Calculated properties

HSE06 hybrid DFT predicts that magnesium sulfate (I-4) has a calculated band gap of 7.44 eV.